DFT results

## vacuum-separated HfO2 (211) slab containing 5 cation planes and constructed from the antipolar orthorhombic structure (space group Pbca), indexed on a 10.0 × 5.2 × 5.0 Å cell, with 3 HF taken up on each face per 89 Å² cell
one-shot HSE06 on r2SCAN+rVV10 orbitals and geometries results
remark: not checked against measurements
surface energy (mean of both faces, relative to the crystal and free HF at 0 K): 0.21 J m-2
energy above the monoclinic bulk (space group P21/c), with HF referenced to the free molecule at 0 K: 115.6 meV per cation
bulk energy of the parent phase with respect to monoclinic P21/c bulk: 56.9 meV per cation
energy of adsorption on the initially bare film, per HF (negative when energetically favoured): -1.914 eV

## a free-standing (010) film of 8 cation layers cut from non-polar orthorhombic (Pbcn) ZrO2, indexed on a 5.0 × 5.6 × 5.2 Å cell, bare
one-shot HSE06 on r2SCAN+rVV10 orbitals and geometries results
remark: not checked against measurements; the Pbcn crystal isn't quite a minimum; it may have no barrier to the lower form; only metastable
surface energy (mean of both faces): 2.43 J m-2
ΔE_tot w.r.t. the bulk P21/c phase: 602.1 meV per cation